First-principles data

BiLaO2Te (I4mm)
functional: DFT (LDA)
harmonic average of the effective mass of holes over crystal directions: 0.572 m_e

ordered Ba2SiSe3.5S0.5 (Pm)
functional: DFT-PBEsol
harmonic average of the effective mass of holes over crystal directions: 0.455 m_e
GH: 15.42 GPa
Young's modulus (Voigt–Reuss–Hill average): 39.57 GPa
Γ-point frequency of the computational cell's topmost phonon branch: 499.6 cm^-1
mixing energy relative to Ba2SiSe4 and Ba2SiS4 in the P21/m structure: 3.885 meV atom⁻¹
Hill-averaged Poisson ratio: 0.283

scandium oxysulphide (P-3m1)
functional: DFT (LDA)
harmonic average of the effective mass of holes over crystal directions: 0.694 m_e

Sn2HfBa3O9 (P-3m1)
functional: DFT (r2SCAN)
remark: doubtful
harmonic average of the effective mass of holes over crystal directions: 1.155 m_e

YCsTe2 (P6_3/mmc)
functional: DFT (r2SCAN)
harmonic average of the effective mass of holes over crystal directions: 0.466 m_e

NaAg2AlCl6 (R3)
functional: DFT (r2SCAN)
harmonic average of the effective mass of holes over crystal directions: 2.869 m_e

FrAgO2 (Cmcm)
functional: DFT-PBEsol
remark: doubtful
harmonic average of the effective mass of holes over crystal directions: 2.531 m_e

Al3AgCu2O6 (C2/m)
functional: vdW-DF-cx
remark: doubtful
harmonic average of the effective mass of holes over crystal directions: 1.319 m_e